r²SCAN gives TlPO3 [P21/c] a volume per atom of 16.4 Å3/atom. r²SCAN predicts that a neutral Np vacancy (V_Np) in NpB6 [P4/mmm] (supercell size: 28 atoms, chemical potential limit: B-rich) (remark: doubtful: it includes the strain energy of another functional's geometry) has an energy of formation of 0.19 eV. HSE06 predicts that a (11-20)-oriented TiWN2 surface [P3m1] (6.1-Å-thick slab) has a work function Φ of 3.73 eV. r²SCAN+rVV10 predicts that Sb substituting for Si in SrTiSi2O7 [Cmcm] (1 in 8) has a net spin magnetic moment per cell of 1 μ_B and a highest spin magnetic moment among all atomic sites of 0.184 μ_B. HISS gives a (10-10)-oriented TaNiSi surface [P-62m] (21.2-Å-thick slab) a density of electronic states g(E) within roughly 0.2 eV on either side of the Fermi level of 0.372 states/eV per atom. PET-OMat-S (machine-learned potential) gives Ag2Au2GeSb3 [P4/mmm] a volume per atom of 23.2 Å3/atom. optB88-vdW gives a (001)-oriented MoRu6 surface [C2/m] (11.9-Å-thick slab) a density of electronic states g(E) within roughly 0.2 eV on either side of the Fermi level of 1.175 states/eV per atom. mBEEF gives La2Sb [P4/nmm] a density of electronic states g(E) within roughly 0.2 eV on either side of the Fermi level of 1.028 states/eV per atom. r²SCAN gives the (10-10) surface of RuRh2Ga3 [P-3m1] (7.3 Å film) a surface energy γ of 2.04 J m-2. r²SCAN gives a neutral Bi antisite on the Sc site (Bi_Sc) (next to 1 As, 2 Bi and 3 Sb) in Sc4AsSb2Bi [P2/m] (32-atom simulation cell) a density of electronic states g(E) within roughly 0.4 eV on either side of the Fermi level of 0.172 states/eV per atom. OFR2 gives Rh replacing Mo (Rh_Mo) (site 1 of 2) in MoN [P63/mmc] (sublattice concentration 1/16) a density of electronic states g(E) within roughly 0.4 eV on either side of the Fermi level of 0.428 states/eV per atom. MACE-MPA-0 (machine-learned potential) gives Pd2Ga2Al [P-3m1] a volume per atom of 16.5 Å3/atom. r²SCAN predicts that Sr replacing Ba (Sr_Ba) (6-fold site) in Ba3Mg2As4 [C2/m] (sublattice concentration 1/12) has an a-axis lattice constant of 17.11 Å, a unit cell dimension b of 4.590 Å, a c-axis length of 7.283 Å, an avg. dopant–NN distance (6 neighbors) of 3.283 Å and a per-atom volume change ΔV/V_0 of -0.960 %. BEEF-vdW predicts that a (001)-oriented Rh4InSe8 surface [F-43m] (10.5-Å-thick slab) has a density of electronic states g(E) within roughly 0.2 eV on either side of the Fermi level of 0.521 states/eV per atom. AK13 predicts that Ca2MgAsSb [Cmc21] has an electron band mass of 0.42 m0. r²SCAN+SOC gives Zn replacing Ir (Zn_Ir) in L12 NbIr3 (sublattice concentration 1/24) (remark: doubtful: it includes the strain energy of another functional's geometry) a substitutional energy of 1.02 eV. vdW-DF-cx predicts that Hf2Zr2VS10 [C2/m] has a theoretical energy gap between occupied and unoccupied states of 0.000 eV. r²SCAN gives a neutral O interstitial defect (O_i) in YScAuAg [F-43m] (32-atom simulation cell) a density of electronic states g(E) within roughly 0.4 eV on either side of the Fermi level of 0.647 states/eV per atom. HSE06 predicts that a (110)-oriented Ti4RhPd surface [P4/mmm] (8.6-Å-thick slab) has a theoretical E_g of 0.00 eV. PBE0 predicts that a neutral Cu interstitial defect (Cu_i) in BaRuSbO6 [P312] (27-atom simulation cell) has a theoretical energy gap between occupied and unoccupied states of 1.152 eV, a net spin magnetic moment per cell of 8 μ_B and a highest spin magnetic moment among all atomic sites of 1.775 μ_B. r²SCAN+rVV10 gives a neutral Ag antisite on the Ga site (Ag_Ga) (5-fold site) in Sr2AgZn4Ga3 [P-4m2] (relative to the pure elements, supercell of 30 atoms) (remark: doubtful: it includes the strain energy of another functional's geometry) an energy of formation of 0.45 eV. SOGGA predicts that Ta replacing Mo (Ta_Mo) (site 3 of 3) in Mo5B2P [I4/mcm] (10% Ta substitution) has a density of electronic states g(E) within roughly 0.4 eV on either side of the Fermi level of 0.623 states/eV per atom. r²SCAN gives a (101)-oriented Na2PdH4 surface [I4/mmm] (12.3-Å-thick slab) a valence band maximum below the vacuum level of 5.13 eV. PBEsol predicts that Rh2NiZn3 [P-3m1] has a lowest Γ-point phonon frequency excluding acoustic modes (imaginary reported as negative) of 67.68 cm⁻¹.